Calculations on the V_Tl^{×} defect in Tl2HgSiSe4 [I-42m] (32-atom cell, from the pure elements) with r2SCAN+SOC (remark: doubtful: it includes the strain energy of another functional's geometry) yield an E_f of 1.34 eV.